Relaxed structures from a DFT study of interstitial H near the interface of amorphous Al2O3 on ZnO(11-20)

They can include metastable forms and reference structures, such as a clean host or a free molecule. Learned potentials proposed many of the starting structures, and made any amorphous part.

A periodic cell (Al50HO139Zn64, net moment 1 μB), relaxed in HSE06:
254
Lattice="11.2082 0 0 0 10.4233 0 0 0 24.4161" pbc="T T T"
Zn 7.496 2.705 0.245
O 3.927 7.161 0.5
O 9.643 1.725 0.585
Zn 3.826 5.156 0.598
O 7.53 10.021 0.56
Zn 9.527 10.19 0.563
O 7.543 4.598 0.736
O 3.765 2.084 0.838
Zn 1.844 2.624 0.788
O 1.851 4.629 0.752
O 9.457 7.278 0.806
Zn 1.979 7.917 0.756
Zn 7.607 7.897 0.767
O 1.987 9.817 0.805
Zn 3.734 0.073 0.919
Zn 9.307 5.235 0.887
O 6.702 2.072 2.197
Zn 10.332 2.521 2.245
Zn 4.814 7.807 2.244
Zn 6.716 0.116 2.274
O 4.714 4.652 2.288
Zn 6.625 5.207 2.27
O 6.672 7.209 2.336
O 4.857 9.797 2.331
O 10.367 9.77 2.322
Zn 1.018 10.403 2.345
O 1.026 1.971 2.393
Zn 4.864 2.683 2.385
O 10.392 4.524 2.353
O 1.111 7.185 2.423
Zn 10.46 7.812 2.4
Zn 1.022 5.23 2.464
Zn 7.608 2.621 3.844
O 9.471 1.964 3.929
O 7.579 4.595 3.932
O 3.904 7.209 3.905
Zn 7.616 7.807 3.947
O 7.606 9.794 3.883
Zn 9.475 10.406 3.946
O 3.897 1.974 3.951
Zn 2.017 2.575 3.983
O 2.011 4.559 4.008
Zn 3.864 5.229 3.959
Zn 9.455 5.168 3.983
O 9.485 7.153 3.987
Zn 2.036 7.837 4.014
O 2.019 9.81 3.98
Zn 3.896 10.408 3.953
O 6.71 1.961 5.507
Zn 10.431 2.566 5.541
Zn 4.836 7.795 5.548
Zn 6.711 10.401 5.528
O 1.096 1.955 5.614
Zn 4.843 2.59 5.563
O 10.428 4.548 5.588
O 4.811 4.575 5.572
Zn 1.087 5.179 5.634
Zn 6.687 5.194 5.559
O 1.104 7.161 5.625
O 6.703 7.174 5.585
Zn 10.435 7.78 5.589
O 4.841 9.773 5.554
O 10.426 9.764 5.567
Zn 1.085 10.397 5.598
Zn 7.667 2.555 7.116
O 7.657 9.748 7.137
O 3.923 1.946 7.185
O 9.535 1.925 7.19
Zn 2.05 2.563 7.225
O 2.037 4.544 7.245
O 7.643 4.537 7.16
Zn 3.903 5.172 7.217
Zn 9.518 5.15 7.229
O 9.521 7.134 7.219
O 3.919 7.152 7.185
Zn 2.047 7.774 7.24
Zn 7.654 7.771 7.199
O 2.041 9.755 7.202
Zn 3.91 10.386 7.166
Zn 9.524 10.364 7.218
O 6.756 1.909 8.751
Zn 10.492 2.517 8.801
Zn 4.895 2.56 8.78
O 4.841 4.541 8.85
O 10.464 4.498 8.842
Zn 6.715 5.152 8.773
O 6.738 7.13 8.849
Zn 10.482 7.744 8.817
Zn 4.866 7.762 8.799
O 4.87 9.739 8.759
O 10.469 9.723 8.84
Zn 6.745 10.347 8.773
Zn 1.119 10.371 8.83
O 1.165 1.933 8.881
Zn 1.127 5.128 8.893
O 1.143 7.115 8.881
Zn 7.746 2.509 10.315
O 7.718 9.674 10.337
Zn 3.917 10.383 10.349
O 9.607 1.835 10.441
O 4.009 1.944 10.414
O 7.667 4.492 10.35
O 3.967 7.1 10.429
O 9.578 7.064 10.432
Zn 7.716 7.711 10.448
O 2.07 9.708 10.404
Zn 2.135 2.538 10.502
O 2.048 4.531 10.531
Zn 3.929 5.119 10.505
Zn 9.551 5.07 10.496
Zn 2.101 7.741 10.472
Zn 9.592 10.256 10.541
O 4.938 9.707 11.888
O 6.811 1.808 11.964
Zn 10.687 2.362 12
Zn 6.803 5.088 12.028
Zn 4.891 7.717 12.047
Zn 6.826 10.197 12.035
Zn 4.9 2.508 12.091
O 10.522 4.334 12.093
Zn 10.479 7.607 12.091
Zn 1.239 10.239 12.147
O 1.347 1.784 12.169
O 4.901 4.524 12.199
O 6.758 7.081 12.231
O 10.566 9.596 12.188
Zn 1.173 5.082 12.269
O 1.238 7.162 12.251
O 8.129 9.274 13.141
O 7.983 4.097 13.168
O 9.22 6.49 13.218
O 2.695 9.418 13.24
Al 7.818 2.38 13.306
O 9.365 1.512 13.39
O 3.766 1.578 13.387
O 2.487 4.147 13.443
O 3.748 6.776 13.403
Al 4.204 10.303 13.468
Al 9.659 4.809 13.647
Al 7.884 7.591 13.572
Al 2.292 7.775 13.6
Al 2.223 2.364 13.814
Al 4 5.016 13.756
Al 9.644 9.947 13.87
O 0.25 5.541 14.334
O 0.601 2.86 14.386
O 5.601 9.958 14.391
H 5.323 6.614 14.535
O 11.121 0.268 14.618
O 6.884 1.967 14.722
O 10 8.352 14.781
Al 10.415 1.946 14.85
O 4.963 4.022 14.933
O 9.52 3.699 15.068
Al 11.162 7.057 15.142
O 1.378 8.113 15.109
Al 1.337 4.331 15.272
O 7.569 7.491 15.333
Al 6.807 0.256 15.365
O 8.566 10.345 15.532
O 2.873 5.496 15.637
Al 6.488 3.403 15.659
Al 0.973 9.848 15.749
O 2.583 2.934 15.768
O 2.383 0.371 15.864
O 6.996 5.01 16.144
Al 9.036 7.943 16.257
Al 3.837 4.073 16.351
Al 6.368 6.652 16.365
O 4.967 7.748 16.355
O 10.115 1.843 16.603
O 10.292 6.702 16.624
Al 9.986 3.607 16.77
O 0.368 4.403 16.813
O 6.25 0.126 17.024
Al 3.049 1.523 17.043
Al 3.489 6.697 17.018
Al 9.419 0.236 17.113
O 7.105 2.814 17.217
O 11.04 9.738 17.215
O 4.345 2.796 17.527
O 4.549 5.329 17.5
O 1.742 6.772 17.694
O 8.701 8.83 17.723
Al 4.966 9.161 17.654
Al 7.342 4.664 17.884
O 3.887 0.09 17.962
Al 0.171 5.916 17.958
O 7.157 6.616 17.989
O 9.096 4.392 18.095
Al 6.907 1.346 18.17
O 3.84 7.901 18.405
O 8.574 0.826 18.582
O 2.015 1.575 18.577
Al 4.435 4.14 18.904
Al 7.553 8.105 18.871
Al 11.052 9.038 18.867
O 2.634 4.215 18.957
O 10.671 7.315 19.11
Al 2.324 7.614 19.136
O 6.114 9.129 19.123
Al 1.224 3.091 19.193
O 6.267 4.163 19.208
Al 2.753 0.12 19.281
O 0.229 4.752 19.333
O 1.58 9.2 19.326
O 10.78 2.395 19.374
Al 9.862 3.952 19.704
O 6.219 1.502 19.889
Al 9.604 1.28 20.085
O 10.316 9.97 20.183
O 8.582 2.777 20.336
Al 5.685 10.276 20.427
Al 6.917 3.154 20.503
O 2.189 6.609 20.494
O 8.124 7.723 20.486
Al 9.775 6.94 20.616
O 4.235 4.509 20.748
Al 2.421 4.782 20.721
O 3.886 10.296 20.692
O 1.665 3.09 20.949
O 9.396 5.23 20.875
O 11.009 7.581 21.749
O 6.862 4.37 21.814
O 6.604 9.647 21.806
Al 10.836 9.959 21.942
O 1.349 0.161 22.008
O 10.099 1.188 21.976
Al 5.257 5.037 22.065
O 5.405 6.804 22.113
Al 1.593 7.089 22.13
Al 7.063 7.757 22.082
Al 1.605 1.96 22.229
O 1.907 5.29 22.41
Al 3.108 10.107 22.355
Al 8.604 4.932 22.473
O 2.906 8.274 22.53
O 3.259 1.564 22.734
O 8.437 6.769 22.775
O 8.772 3.32 23.136
Al 10.093 2.272 23.381
Al 4.55 7.903 23.38
O 10.144 9.21 23.404
O 0.649 2.726 23.535
O 4.616 4.154 23.495
Al 10.207 7.346 23.516
O 6.096 1.556 23.622
O 10.312 5.324 23.561
O 4.494 9.795 23.571
Al 6.333 10.144 23.575
Al 4.531 2.383 23.66
Al 0.853 5.119 23.773
O 6.358 8.225 23.759
O 0.859 7.003 23.9

A periodic cell (Al50HO139Zn64, charge -1), relaxed in HSE06:
254
Lattice="11.2082 0 0 0 10.4233 0 0 0 24.4161" pbc="T T T"
Zn 7.478 2.824 0.203
O 9.74 1.807 0.534
O 3.927 7.246 0.468
Zn 9.554 10.279 0.548
O 1.849 4.702 0.639
Zn 3.829 5.244 0.551
O 7.55 10.109 0.565
Zn 1.844 2.709 0.709
O 7.56 4.706 0.706
Zn 1.96 7.975 0.674
Zn 7.61 7.973 0.727
O 3.771 2.185 0.829
O 9.465 7.357 0.763
O 2 9.876 0.788
Zn 3.734 0.167 0.917
Zn 9.338 5.322 0.879
O 6.72 2.139 2.198
Zn 10.355 2.572 2.229
O 4.724 4.716 2.24
Zn 4.819 7.867 2.217
Zn 1.034 0.028 2.33
Zn 6.731 0.179 2.285
O 1.057 2.028 2.326
O 10.411 4.576 2.329
Zn 6.639 5.271 2.26
O 6.685 7.274 2.313
O 10.38 9.826 2.315
O 4.866 9.861 2.317
Zn 4.877 2.742 2.38
Zn 1.049 5.279 2.383
O 1.12 7.236 2.375
Zn 10.465 7.865 2.373
O 3.914 1.999 3.938
O 9.492 1.992 3.907
Zn 2.03 2.6 3.946
Zn 7.625 2.651 3.858
O 2.021 4.589 3.945
O 7.596 4.63 3.914
Zn 3.879 5.258 3.932
O 3.922 7.241 3.886
Zn 7.629 7.833 3.942
O 7.619 9.824 3.884
Zn 3.911 0.006 3.961
Zn 9.492 0.006 3.953
Zn 9.479 5.194 3.974
O 9.505 7.182 3.968
Zn 2.043 7.855 3.987
O 2.03 9.833 3.965
O 6.729 1.962 5.516
Zn 10.445 2.558 5.542
O 4.827 4.572 5.535
Zn 6.726 10.397 5.545
O 1.115 1.949 5.576
Zn 4.856 2.583 5.568
O 10.447 4.543 5.569
Zn 1.111 5.17 5.601
Zn 6.708 5.189 5.562
O 1.132 7.157 5.61
O 6.727 7.173 5.581
Zn 4.852 7.789 5.551
Zn 10.458 7.77 5.592
O 4.852 9.771 5.561
O 10.443 9.757 5.563
Zn 1.107 10.386 5.607
O 7.671 9.713 7.142
O 3.938 1.905 7.179
O 9.547 1.885 7.175
Zn 2.06 2.519 7.215
Zn 7.675 2.516 7.158
O 2.056 4.505 7.204
O 7.664 4.502 7.151
Zn 3.926 5.133 7.203
Zn 9.543 5.108 7.234
O 3.949 7.117 7.185
O 9.554 7.095 7.219
Zn 7.68 7.73 7.221
O 2.054 9.713 7.206
Zn 3.926 10.341 7.205
Zn 9.546 10.319 7.237
Zn 2.068 7.728 7.261
O 1.171 1.841 8.848
O 6.767 1.846 8.789
Zn 10.498 2.438 8.811
Zn 4.896 2.478 8.806
O 10.492 4.425 8.829
O 4.873 4.464 8.807
Zn 6.75 5.083 8.795
Zn 4.904 7.69 8.822
Zn 10.513 7.657 8.849
O 10.484 9.639 8.842
O 4.877 9.672 8.798
Zn 6.756 10.282 8.793
Zn 1.156 5.062 8.88
O 1.187 7.05 8.907
O 6.784 7.065 8.866
Zn 1.147 10.271 8.877
O 7.712 4.389 10.346
O 7.713 9.59 10.347
O 9.584 1.721 10.409
O 4.005 1.805 10.416
Zn 7.733 2.41 10.407
O 2.084 9.581 10.445
Zn 3.937 10.232 10.448
Zn 2.129 2.43 10.481
O 2.084 4.42 10.481
Zn 9.597 4.947 10.519
Zn 3.958 5.026 10.471
O 9.609 6.946 10.464
O 4.046 7.009 10.452
Zn 7.739 7.621 10.518
Zn 2.16 7.605 10.567
Zn 9.599 10.14 10.564
Zn 10.584 2.199 12.021
Zn 6.874 4.982 12.048
O 4.968 9.58 12.024
Zn 6.836 10.147 12.043
O 1.262 1.627 12.104
O 6.824 1.749 12.099
Zn 4.901 2.328 12.109
O 10.564 4.188 12.102
O 4.996 4.341 12.079
Zn 10.595 7.516 12.058
Zn 4.966 7.566 12.138
O 10.528 9.468 12.189
Zn 1.214 10.034 12.226
Zn 1.2 4.962 12.28
O 6.891 6.944 12.277
O 1.296 6.973 12.298
O 8.088 4.053 13.187
O 8.038 9.175 13.155
O 2.555 3.944 13.279
O 3.785 6.539 13.337
O 2.681 9.194 13.274
O 3.689 1.409 13.355
O 9.299 1.463 13.438
O 9.474 6.423 13.425
Al 7.762 2.383 13.518
Al 2.154 2.244 13.605
Al 4.061 4.812 13.563
Al 4.134 10.142 13.591
Al 9.756 4.614 13.721
Al 7.992 7.491 13.705
Al 2.36 7.552 13.819
Al 9.427 9.866 14.027
O 0.194 5.254 14.443
O 0.675 2.635 14.484
O 10.981 0.095 14.617
O 5.419 9.945 14.694
Al 10.397 1.794 14.922
O 6.716 2.055 14.889
O 4.897 4.117 14.92
Al 10.76 6.868 14.934
O 0.98 7.93 14.93
O 9.588 8.272 14.969
O 9.562 3.5 15.165
O 7.366 7.137 15.283
H 3.405 7.711 15.398
O 8.421 0.053 15.523
Al 6.675 0.342 15.52
Al 1.215 4.104 15.479
O 2.556 5.316 15.731
Al 0.774 9.579 15.713
O 2.218 0.07 15.777
O 2.661 2.799 15.949
Al 6.237 3.332 16.058
Al 3.775 4.149 16.343
O 6.917 4.909 16.308
Al 8.725 7.533 16.495
Al 6.237 6.534 16.587
O 10.174 6.462 16.563
O 10.17 1.621 16.682
Al 3.088 6.783 16.728
Al 2.735 1.283 16.868
Al 9.856 3.327 16.94
Al 9.333 0.05 17.129
O 0.368 4.04 17.08
O 6.237 0.454 17.2
O 4.585 5.76 17.227
O 6.052 8.179 17.166
O 10.999 9.606 17.234
O 7.619 2.878 17.361
O 4.928 3.212 17.357
O 1.533 6.822 17.688
O 8.614 8.866 17.664
Al 4.992 9.412 17.748
O 3.831 0.305 17.937
Al 7.633 4.721 17.918
O 7.646 6.561 17.899
O 3.649 8.126 17.934
Al 11.195 5.896 17.994
O 9.38 4.53 18.207
Al 7.088 1.494 18.32
O 1.875 1.589 18.417
O 2.814 4.271 18.618
O 8.646 0.77 18.69
Al 7.27 8.22 18.671
Al 4.624 4.421 18.771
Al 1.252 3.209 18.881
Al 11.052 9.03 18.899
Al 2.338 7.739 18.973
O 10.537 7.334 19.104
O 6.423 4.415 19.197
Al 2.701 0.273 19.287
O 1.591 9.288 19.34
O 5.969 9.355 19.305
O 10.836 2.499 19.404
O 0.453 4.865 19.482
Al 10.015 4.042 19.832
O 6.263 1.732 19.971
Al 9.667 1.343 20.085
O 10.373 10.02 20.201
O 8.645 2.887 20.333
O 2.315 6.773 20.372
O 7.923 7.817 20.365
Al 5.671 0.11 20.531
Al 6.997 3.354 20.508
Al 2.343 4.902 20.454
O 4.24 4.74 20.57
Al 9.596 7.088 20.615
O 3.848 0.09 20.702
O 1.874 3.108 20.688
O 9.417 5.335 20.894
O 10.986 7.702 21.682
O 6.851 4.537 21.828
O 6.619 9.838 21.859
Al 10.87 10.035 21.935
O 1.351 0.316 21.979
O 10.088 1.255 21.962
Al 5.208 5.184 21.966
Al 1.59 7.176 21.997
Al 7.021 7.916 21.996
Al 1.653 2.134 22.076
O 5.368 6.949 22.069
O 1.806 5.359 22.192
Al 3.079 10.233 22.353
Al 8.61 5.063 22.484
O 2.879 8.391 22.499
O 8.472 6.952 22.657
O 3.236 1.699 22.752
O 8.758 3.414 23.11
Al 10.1 2.376 23.321
Al 4.531 8.017 23.349
O 0.646 2.952 23.359
O 4.575 4.272 23.4
O 10.216 9.302 23.42
O 10.277 5.424 23.522
Al 10.243 7.444 23.464
Al 4.523 2.506 23.646
Al 0.838 5.128 23.616
O 4.48 9.906 23.561
Al 6.333 10.25 23.604
O 6.085 1.671 23.653
O 6.348 8.323 23.739
O 0.882 7.039 23.803

A periodic cell (Al50O139Zn64), relaxed in r2SCAN:
253
Lattice="11.2082 0 0 0 10.4233 0 0 0 24.4161" pbc="T T T"
Zn 7.436 2.83 0.223
O 3.912 7.24 0.497
O 7.555 10.143 0.535
O 9.823 1.783 0.582
O 7.539 4.769 0.61
Zn 3.801 5.24 0.57
Zn 9.562 10.276 0.592
O 1.843 4.661 0.698
Zn 1.953 7.97 0.731
O 3.775 2.161 0.828
Zn 1.857 2.681 0.761
O 9.456 7.355 0.829
Zn 7.616 8.016 0.761
O 1.979 9.875 0.786
Zn 3.72 0.151 0.935
Zn 9.32 5.324 0.971
O 6.741 2.164 2.14
O 4.731 4.713 2.232
Zn 6.635 5.292 2.212
Zn 4.814 7.871 2.229
Zn 1.027 0.022 2.348
Zn 6.74 0.193 2.267
Zn 10.371 2.568 2.27
O 6.68 7.286 2.318
O 4.882 9.864 2.31
O 1.068 2.013 2.37
Zn 4.885 2.746 2.372
O 10.41 4.567 2.375
Zn 1.046 5.274 2.425
O 1.116 7.228 2.41
Zn 10.469 7.865 2.431
O 10.377 9.819 2.351
Zn 7.624 2.661 3.833
Zn 3.913 0.01 3.946
O 3.927 1.998 3.918
O 9.483 1.995 3.927
O 7.584 4.637 3.866
Zn 3.884 5.262 3.922
O 3.917 7.24 3.884
Zn 7.62 7.847 3.946
O 7.611 9.837 3.867
Zn 9.482 0.014 3.977
Zn 2.046 2.6 3.975
O 2.033 4.583 3.968
Zn 9.464 5.2 4.007
O 9.485 7.181 3.998
Zn 2.046 7.86 4.011
O 2.035 9.833 3.971
O 6.733 1.968 5.484
Zn 4.863 2.592 5.545
Zn 10.448 2.564 5.55
O 4.834 4.574 5.514
Zn 6.708 5.197 5.527
Zn 4.847 7.795 5.542
O 4.855 9.772 5.535
Zn 6.723 10.406 5.537
O 1.114 1.953 5.59
O 10.447 4.544 5.58
Zn 1.107 5.174 5.608
O 1.115 7.157 5.611
O 6.716 7.176 5.575
Zn 10.447 7.78 5.608
O 10.437 9.762 5.577
Zn 1.098 10.395 5.602
O 3.932 1.91 7.139
Zn 7.679 2.525 7.123
O 7.664 4.508 7.112
O 7.662 9.722 7.135
O 9.547 1.892 7.179
Zn 2.059 2.527 7.227
O 2.058 4.509 7.205
Zn 3.922 5.144 7.163
Zn 9.537 5.118 7.232
O 3.931 7.123 7.166
O 9.53 7.101 7.223
Zn 2.056 7.743 7.241
Zn 7.662 7.744 7.206
O 2.043 9.723 7.201
Zn 9.533 10.331 7.243
Zn 3.913 10.351 7.157
O 6.769 1.851 8.75
Zn 4.907 2.494 8.741
O 4.879 9.671 8.729
Zn 10.504 2.457 8.801
O 10.492 4.441 8.824
O 4.885 4.477 8.758
Zn 6.758 5.098 8.75
Zn 4.887 7.699 8.795
Zn 10.484 7.674 8.839
Zn 1.117 10.301 8.85
Zn 6.752 10.287 8.797
O 1.173 1.862 8.867
Zn 1.151 5.07 8.864
O 1.153 7.058 8.872
O 6.764 7.077 8.856
O 10.463 9.651 8.852
O 4.008 1.838 10.347
O 7.733 4.379 10.288
Zn 3.921 10.274 10.332
O 9.607 1.744 10.414
Zn 7.747 2.392 10.354
Zn 3.933 5.022 10.381
O 3.989 7.001 10.416
O 2.063 9.634 10.425
O 7.697 9.643 10.379
Zn 2.128 2.421 10.522
O 2.073 4.416 10.468
Zn 9.604 4.966 10.501
O 9.57 6.966 10.462
Zn 2.127 7.664 10.472
Zn 7.715 7.684 10.475
Zn 9.588 10.168 10.573
O 4.961 9.536 11.838
Zn 6.878 4.973 11.944
Zn 10.622 2.239 12.002
Zn 4.932 2.373 12.012
O 4.992 4.407 12.004
Zn 10.558 7.574 12.024
O 6.845 1.777 12.059
O 10.563 4.237 12.112
Zn 4.916 7.563 12.063
O 1.29 1.725 12.204
Zn 1.227 4.922 12.241
O 6.824 6.932 12.23
O 1.262 6.975 12.195
O 10.577 9.524 12.197
Zn 6.815 10.146 12.166
Zn 1.244 10.163 12.215
O 8.163 9.113 13.091
O 3.729 1.412 13.201
O 8.073 4.113 13.167
O 2.71 9.236 13.221
O 2.61 4.007 13.312
O 9.341 1.517 13.435
Al 4.208 10.164 13.388
Al 7.784 2.419 13.459
Al 4.117 4.883 13.503
O 9.466 6.503 13.453
O 3.77 6.63 13.458
Al 7.906 7.457 13.594
Al 2.264 7.595 13.593
Al 9.721 4.681 13.703
Al 2.298 2.297 13.79
Al 9.513 9.908 13.961
O 5.681 10.098 14.267
O 0.188 5.316 14.424
O 11.062 0.17 14.598
O 0.761 2.696 14.627
O 5.005 4.185 14.844
Al 10.449 1.845 14.929
O 6.821 2.122 14.885
Al 10.801 6.898 14.947
O 1.117 7.839 14.929
O 9.854 8.415 15.038
O 9.598 3.576 15.165
O 7.471 7.216 15.259
O 8.441 0.002 15.466
Al 6.703 0.37 15.465
Al 0.997 4.211 15.539
O 3.022 2.369 15.659
Al 0.674 9.479 15.71
O 2.537 5.036 15.948
O 2.202 10.201 15.895
Al 6.385 3.391 16.04
Al 3.861 3.846 16.146
O 6.998 4.996 16.311
Al 8.784 7.708 16.358
Al 6.152 6.604 16.49
O 5.464 8.191 16.459
O 10.092 6.487 16.56
O 10.103 1.645 16.666
Al 2.836 1.047 16.814
Al 9.653 3.322 16.971
Al 9.275 0.092 17.105
O 6.294 0.564 17.12
O 0.275 3.992 17.156
O 5.005 3.147 17.328
O 4.688 5.617 17.292
O 10.905 9.611 17.263
O 7.758 2.969 17.369
Al 2.948 6.057 17.406
O 8.515 8.884 17.642
O 1.328 6.74 17.79
Al 4.745 8.977 17.767
O 3.81 0.033 17.97
Al 7.587 4.891 17.984
O 7.296 6.699 17.991
Al 10.968 5.876 18.088
O 3.571 7.692 18.208
Al 7.083 1.553 18.275
O 2.022 1.661 18.338
O 9.348 4.672 18.291
O 2.797 4.524 18.587
O 8.614 0.764 18.697
Al 4.688 4.409 18.746
Al 1.169 3.204 18.854
Al 7.425 8.232 18.867
Al 10.93 9.048 18.926
Al 2.105 7.717 19.073
O 6.447 4.344 19.23
O 10.406 7.346 19.178
O 5.931 9.161 19.174
Al 2.669 0.265 19.295
O 1.486 9.322 19.327
O 10.799 2.456 19.409
O 0.391 4.832 19.548
O 6.239 1.666 19.933
Al 9.973 4.013 19.911
Al 9.623 1.312 20.124
O 10.286 9.992 20.263
Al 5.64 0.002 20.412
O 8.617 2.846 20.365
Al 2.317 4.901 20.52
O 2.187 6.754 20.463
O 7.98 7.834 20.494
O 1.894 3.086 20.624
Al 6.965 3.285 20.57
O 4.229 4.699 20.568
O 3.831 0.025 20.678
Al 9.603 7.04 20.774
O 9.386 5.287 21.002
O 10.988 7.663 21.767
O 6.554 9.785 21.803
O 6.82 4.494 21.869
O 1.344 0.316 21.951
O 10.084 1.249 21.997
Al 5.18 5.159 21.987
Al 10.858 10.033 21.985
Al 1.653 2.143 22.057
O 5.356 6.925 22.107
Al 1.571 7.138 22.112
Al 7.004 7.887 22.082
O 1.822 5.302 22.272
Al 3.072 10.223 22.358
O 2.855 8.378 22.539
Al 8.561 5.022 22.613
O 3.235 1.695 22.72
O 8.467 6.928 22.731
O 8.724 3.343 23.151
O 0.647 2.968 23.345
Al 10.106 2.358 23.366
O 4.535 4.267 23.418
Al 4.511 8.012 23.382
O 10.224 9.287 23.472
O 6.075 1.677 23.607
Al 4.507 2.499 23.639
O 10.256 5.38 23.603
Al 10.247 7.422 23.556
O 4.466 9.907 23.565
Al 6.315 10.266 23.571
Al 0.817 5.044 23.675
O 6.337 8.336 23.77
O 0.876 6.99 23.883
